formula	case	functional	remark	log10 uptake-rate ratio, W(110) over Si3N4, at 150 °C (lower bound)	log10 uptake-rate ratio, W(110) over Si3N4, at 250 °C (lower bound)	log10 uptake-rate ratio, W(110) over Si3N4, at 350 °C (lower bound)	maximum log10 ratio of uptake rates, W(110) over Si3N4, at 150 °C (upper bound)	maximum log10 ratio of uptake rates, W(110) over Si3N4, at 250 °C (upper bound)	maximum log10 ratio of uptake rates, W(110) over Si3N4, at 350 °C (upper bound)
bare W(110) versus amorphous Si3N4 with 4.3 NH2 and 4.3 NH per nm²	initial uptake of methoxo(methyl)bis(methylcyclopentadienyl)hafnium after the inhibitor acetylacetone (enol) (100 Pa; a layer with a one-molecule gap in each cell wherever it stays), precursor at 10 Pa	transition-state theory on optB88-vdW//r2SCAN+rVV10 (no better than guessing on published processes)	r2SCAN+rVV10 missed its lab check on sticking probabilities; first steps on ideal surfaces, not a film's selectivity; one patch of a glass that a learned potential made; the limits are for a further step that takes 1 s or no time; the slab has a lower form; this approach missed its lab check on selectivity; uptake on W(110) may be too low	3.6	0.5	-1.6	20.7	13.5	11.5